DFT results

compound	case	method	remark	log10 of the reactive uptake coefficient at 300 °C, excluding site blocking by the layer
dissociation of adsorbed RuO₄ into adsorbed RuO₃ and O on CO-precovered Ru(0001) (5.9 CO per nm²)	1.02 nm² cell	harmonic transition-state theory on RPBE//rev-vdW-DF2	may be too fast, as any rise to the separated fragments isn't counted	0.0